First-principles data

formula; symmetry; case; method; result
La5Ag4; C2/m; (010) surface, 8.0 Å film; PBEsol; surface energy 0.88 J m-2
TiNb₃; Fm-3m; neutral vacant Nb site (Va_Nb) (next to 4 Nb and 4 Ti), 32-atom cell; HSE03; average DOS within approximately ±0.4 eV of the Fermi level 1.322 states/eV per atom